Calculated properties

formula; space group; system; functional; result
(0001)-oriented Ni3GeBi surface; #187; -; r²SCAN; Ead (intact H2, r2SCAN) -0.56 eV
Cr5Si; #65; -; GGA-PBEsol; "theoretical density 7.15 g/cm³; decomposition energy (negative if stable) 69 meV per atom; density of states at the Fermi energy 0.41 per eV per atom"
Cu2Cd2Zn5GeS10; #5; -; r2SCAN+rVV10; "theoretical density 4.46 g/cm³; decomposition energy (negative if stable) 17 meV per atom; cohesive energy (E_coh) 3.46 eV atom⁻¹"
CaPoO3; Pna21; -; r²SCAN; magnetization M 0.00 μB/atom
LiAgMg2Pd(PO4)2(SO4); C2/c; (001) surface; r2SCAN+rVV10; γ_surf 0.90 J m-2
AuPO4; P4/n; (001) surface; r2SCAN+D4; γ_surf 0.12 J m-2
K2WO4; C2/m; Ba on K's site; the study of a defect in HSE06 (on r2SCAN's structures); "EC − ED of the dopant (HSE06) 0.77 eV; HSE06 defect acceptor level above the VBM 5.97 eV; HSE06-calculated depth ΔE of the deepest defect level from the closer of Ec and Ev 0.77 eV"
In2Ga4O9; #193; -; the study of doping limits (r2SCAN, against HSE06's band edges); "EF − EV at the p-type doping limit 1.37 eV; depth of the n-type pinning level below the bottom of the conduction band -1.27 eV"